B4PAsSb2 (R3m) was studied in PET-OMAD-S+D3(BJ) (machine-learned potential), where its elastic tensor component C44 equals 80.72 GPa, its isotropic Poisson ratio (VRH) equals 0.222, its empirically predicted hardness H_V equals 13.06 GPa, its polycrystalline longitudinal sound velocity equals 6.615 km s⁻¹, its aggregate shear-wave velocity V_S equals 3.956 km s⁻¹ and its Debye temperature from elastic constants equals 531.5 K. Within HSE06, Ag5Pd (Cmmm) ((100) biaxial strain, ε = +1.6%) is found to have a calculated bandgap energy of 0.0 eV. Within PBEsol, BeMg2Te4Zn (P-42m) is found to have a hole effective mass (harmonic mean over directions) of 0.357 mₑ, a G_VRH of 17.81 GPa, a Young's modulus E in the Hill approximation of 47.15 GPa, a highest phonon frequency at q = 0 for the cell used in the calculation of 414.8 cm-1, a mixing enthalpy with respect to P-43m BeZn3Te4 and P-43m BeMg3Te4 of 11.94 meV/atom and an isotropic Poisson ratio (VRH) of 0.324. Within MACE-MPA-0 (machine-learned potential), GaIrRhZn (F-43m) (remark: without LO-TO splitting) is found to have a top zone-centre optical mode of 196 cm-1.